| compound | space group | system | measured | theory | remark | result |
|---|---|---|---|---|---|---|
| In | I4/mmm | - | - | DFT (PBE) | - | DOS near EF (about ±0.4 eV) 0.484 states/eV per atom; highest Gamma-point phonon wavenumber of the calculated cell 90.08 cm⁻¹ |
| TiW2NbO8 | Pmmm | uniaxial strain ε = +2% along [010] | - | r2SCAN meta-GGA | - | DOS near EF (about ±0.4 eV) 0.456 states/eV per atom; E_strain 6.451 meV per atom; uniaxial stress (tension positive) 9.694 GPa |
| LiInHf2O6 | Pmm2 | - | - | DFT (PBEsol) | - | heat of formation -2.68 eV atom⁻¹ |
| B20 cobalt monosilicide | P213 | (001) in-plane biaxial strain of -0.5% | - | DFT (PBE) | - | atomic volume 10.8 Å³/atom |
| α-TeO2 | P41212 | - | - | optB88-vdW | - | hole eff. mass (directional harmonic avg.) 1.748 m_0 |
| ZnNiO2 | R-3m | with the lattice vectors of CdNiO2 | - | LDA (VWN) | - | net spin moment 0.50 μB/atom |
| nickel monoaluminide (NiAl) | R-3m | initialized in the CuPt-type phase | NiAl (B2, Pm-3m): density = 5.9 g/cm³ (approximate) | DFT (PBE) | - | lattice parameter a 2.731 Å; c-axis lattice parameter 11.71 Å; crystallographic density Dx 5.644 g/cm^3; average nearest-neighbor distance 2.509 Å; shortest interatomic distance involving Ni 2.509 Å |
| NiAl2 | Fm-3m | - | - | DFT (PBEsol) | - | crystallographic density Dx 4.188 g/cm^3; average nearest-neighbor distance 2.439 Å; lattice parameter a 5.632 Å; average Ni-site bond length (8 nearest neighbors) 2.439 Å |
| ordered Mg0.125Cd0.375Zn0.5O | P3m1 | (0001) in-plane biaxial strain of -1% | - | MACE-MPA-0 (machine-learned potential) | - | atomic volume 13.8 Å³/atom |
| In6Se7 | P21/m | uniaxial strain ε = +2% along [100] | - | PET-OMAD-S (machine-learned potential) | - | E_strain 1.402 meV per atom; uniaxial stress (tension positive) 0.888 GPa |
| ordered Ga0.25Al0.75N | Pmc21 | ordered Pmc21 structure with 33% unlike-atom pairs | - | MACE-MPA-0 (machine-learned potential) | - | energy measured from that of the Pmc21 ordering with an unlike-pair fraction of 42% -1.479 meV per atom |
| monoclinic gallium(III) selenide | - | (100) in-plane biaxial strain of -1% | - | PET-MAD-S 1.6 (machine-learned potential) | - | E_strain 1.365 meV per atom; average in-plane stress (σxx + σyy)/2 (tensile > 0) -0.891 GPa |
| TiO2 | Pnma | -3% biaxial strain in the (001) plane | - | GFN1-xTB (tight binding) | doubtful: it relaxed to a cell whose proportions differ from the given one's by over 8% | E_strain 2.311 meV per atom; average in-plane stress (σxx + σyy)/2 (tensile > 0) -0.178 GPa |
| AgCuAl | Imm2 | +3% uniaxial strain along [001] | - | DFT (PBE) | - | DOS near EF (about ±0.2 eV) 0.242 states/eV per atom; Fermi velocity averaged over the Fermi surface 11.00 10⁵ m/s; E_strain 1.604 meV per atom; uniaxial stress (tension positive) 1.134 GPa |
| Cu2O | Pn-3m | +1.2% biaxial strain in the (001) plane | - | rigid-ion Morse (force field) | - | lowest zone-centre optic mode frequency (negative when imaginary) -46.84 cm⁻¹ |
| Ge3Si7 | R3m | +1.6% biaxial strain in the (010) plane, other dimensions held | - | DFT (PBEsol) | doubtful: the gap is so narrow that the bands may be inverted | average electron effective mass 0.27 m_0 |
| ordered ZnS0.25Se0.25Te0.5 | Pm | - | - | SevenNet-0 (machine-learned potential) | - | lowest zone-centre optic mode frequency (negative when imaginary) 36.69 cm⁻¹ |
| ZrHfO4 | P-4m2 | +1.2% uniaxial strain along [110] | - | DFT (PBE) | - | theoretical bandgap energy 4.15 eV |
| ordered PbS0.5Se0.5 | R-3m | - | - | PW91 | doubtful: it includes the strain energy of another functional's geometry | heat of formation -0.66 eV atom⁻¹ |
| gamma-Nb4N3 | I4/mmm | (001) in-plane biaxial strain of +2% | unstrained Nb4N3 (tetragonal, I4/mmm): band gap = 0 eV (a metal, no gap) | DFT-LDA | - | theoretical bandgap energy 0.00 eV |
| PbBrI | P3m1 | (0001) in-plane biaxial strain of +1.6% | - | DFT-LDA | - | atomic volume 36.2 Å³/atom |
| Sn3Ge5 | Pm | +0.5% biaxial strain in the (001) plane | - | r2SCAN meta-GGA | - | lattice parameter a 7.425 Å; b lattice parameter 4.275 Å; c-axis lattice parameter 7.413 Å; crystallographic density Dx 5.388 g/cm^3; average nearest-neighbor distance 2.567 Å; minimum distance from Sn to its nearest neighbors 2.603 Å |
| Ta2AsP | Imm2 | -0.8% biaxial strain in the (100) plane | - | DFT (PBE) | doubtful: the k-mesh, or the interpolation on it, may be too coarse | DOS near EF (about ±0.2 eV) 0.125 states/eV per atom |
| Sr2HfRuO6 | I4/m | - | - | revPBE | - | net spin moment 0.20 μB/atom |
| ordered InGa0.5Al0.5O3 | R3 | (0001) in-plane biaxial strain of +1.6% | - | DFT (PBE) | doubtful | hole eff. mass (directional harmonic avg.) 2.071 m_0 |
| NiCoB2 | I-4m2 | - | - | DFT-LDA | - | atomic volume 7.6 Å³/atom |
| scheelite-type samarium arsenate | - | uniaxial strain ε = -1.2% along [100] | - | MACE-MPA-0 (machine-learned potential) | - | atomic volume 12.7 Å³/atom |
| ordered Cd0.8Hg0.2Se | P3m1 | ordered P3m1 structure with 10% unlike-atom pairs | - | DFT (PBEsol) | - | heat of formation -0.48 eV atom⁻¹ |
| ZrVP | Pnma | - | - | DFT (PBE) | - | highest spin magnetic moment among all atomic sites 0.000 μB |
| In3AsSb2 | Imm2 | (001) in-plane biaxial strain of +0.75% | - | HSE06 hybrid DFT | - | theoretical bandgap energy 0.24 eV |
| cubic yttrium oxide | - | (001) in-plane biaxial strain of -1% | - | DFT (PBE) | - | E_strain 2.112 meV per atom; average in-plane stress (σxx + σyy)/2 (tensile > 0) -2.143 GPa |
| ordered Sn0.5Ge0.5 | P63mc | uniaxial strain ε = +1.2% along [0001] | - | DFT-LDA | without LO-TO splitting | top zone-centre optical mode 239 cm⁻¹ |